Simulation summary

We ran r²SCAN on AgHg2BS4 (Pmn21, #31) and found that its elastic shear modulus is 22 GPa and its elastic modulus (E) is 58 GPa. When Os2Sn3 (Pbcn, #60) is calculated with r²SCAN, the elastic shear modulus is 73 GPa and the elastic modulus (E) is 191 GPa. When Sb3Se2 (C2/m, #12) is calculated with r2SCAN+rVV10, the elastic shear modulus is 19 GPa and the elastic modulus (E) is 49 GPa. We ran r²SCAN on LuFe4Al8 (I4/mmm, #139) and found that its elastic shear modulus is 91 GPa and its elastic modulus (E) is 218 GPa. We ran r²SCAN on L10 PdAu and found that its elastic shear modulus is 43 GPa and its elastic modulus (E) is 119 GPa. We ran r²SCAN on Ti6C2N (P42/mnm, #136) and found that its elastic shear modulus is 124 GPa and its elastic modulus (E) is 309 GPa. We ran r²SCAN on ordered Ge0.125Si0.875 (I-43m, #217) and found that its elastic shear modulus is 67 GPa and its elastic modulus (E) is 163 GPa. We ran r²SCAN on CaAgPO4 (Cmcm) and found that its elastic shear modulus is 42 GPa and its elastic modulus (E) is 112 GPa. When Li2BeGeSe4 (I-4) is calculated with r²SCAN, the elastic shear modulus is 21 GPa and the elastic modulus (E) is 55 GPa. We ran r2SCAN+U on KCuMg3V3O12 (C2/c, #15) and found that its elastic shear modulus is 46.1 GPa and its elastic modulus (E) is 121 GPa. We ran r2SCAN+rVV10 on La2GaN3 (C2/c, #15) and found that its elastic shear modulus is 67 GPa and its elastic modulus (E) is 173 GPa. When Ho2Mn2O7 pyrochlore is calculated with r2SCAN+U, the elastic shear modulus is 124 GPa and the elastic modulus (E) is 312 GPa.